DFT results

Within ωB97M-V//r2SCAN+rVV10, the reaction [C4H9O3P]H* + Hf(MeCp)2Me(OMe) → [C4H9O3P]Hf(MeCp)2(OMe)* + CH4 (Hf(MeCp)2Me(OMe) = methoxo(methyl)bis(methylcyclopentadienyl)hafnium) at a full inhibitor layer of butylphosphonic acid (bound by BuPO3H2 + OH* → PC4H10O3* + H2O; 3.4 per nm²), less one molecule per cell, on amorphous SiO2 with 4.1 OH per 100 Å² of surface (1.45 nm² cell) (remark: not checked against measurements; from a constrained structure, not a true saddle; one patch of a glass that a learned potential made; the slab has a lower form; the true top may be higher) is found to have an ETS relative to the separated reactants of -0.48 eV and a surface reaction barrier starting from the adsorbed state of 0.52 eV.